Computed values

Task: estimate the rev-vdW-DF2 result for HfZr2S3Te3 (space group Cm, No. 8) (-1.2% biaxial strain in the (001) plane).
Answer: density of states within about 0.2 eV of the Fermi level 0.187 states/eV per atom, energy relative to the unstrained cell 2.638 meV/atom and mean in-plane stress, positive in tension -1.357 GPa

Q: What does HISS give for ordered Sr0.2Ca0.8Ag (space group P4/mmm, No. 123) (-1% biaxial strain in the (001) plane)?
A: The calculated band gap is 0.00 eV.

Q: What does PBEsol+D3(BJ) give for AlPSSe3 (space group P1, No. 1) (remark: doubtful)?
A: The hole mass (harmonic mean over directions) is 0.875 m_e.

Q: What does PET-OMAD-S+D3(BJ) (machine-learned potential) give for Na4CdAs2 (space group R-3m, No. 166)?
A: The lowest optical phonon at the zone centre (negative if imaginary) is 32.04 cm⁻¹.